Computed values

SCAN+rVV10 gives Pb2SBr2 (space group R-3m) a theoretical smallest direct gap of 1.675 eV.

hybrid DFT (HSE06) gives Cd2HgZn2S5 (space group R3m) a theoretical smallest direct gap of 1.694 eV and a hole mass (harmonic mean over directions) of 0.478 m_e.